First-principles data

The B_Si-Pt_Si associate in Si (q = 0, S = 1/2, approximately C_3v symmetry) was studied in HSE06, where its sum of B atomic spin populations equals 0.27 electrons, its sum of Pt atomic spin populations equals 0.14 electrons and its sum of Si atomic spin populations equals 0.58 electrons. Within a collision-limit estimate on ωB97M(2)//PBE0-D3(BJ), the gas-phase reaction NbCl4(OtBu) → NbCl4 + OtBu (remark: not checked against measurements) is found to have an upper bound on log10(k∞/s⁻¹) at 200 °C of -18.8, an upper bound on log10(k∞/s⁻¹) at 300 °C of -12.2 and an upper bound on log10(k∞/s⁻¹) at 400 °C of -7.5.